Calculated properties

We ran HSE06's gap, shifted by Allen-Heine-Cardona theory (r2SCAN) and a learned potential's expansion (of a structure that only it relaxed) on GaAlO3 (R3c) and found that its band gap at 300 K, with r2SCAN's phonons is 5.13 eV.